Computed values

At the r2SCAN+rVV10 level, CuAu(101) on SnO2-ended BaSnO3(001) (cubic perovskite structure) (remark: this method failed a lab check: a work of adhesion's change between two substrates) shows an interfacial work of separation of 1.50 J/m^2, a work of adhesion (limited to the metal's work of cohesion) of 1.50 J/m^2 and an equilibrium contact angle of 86 °.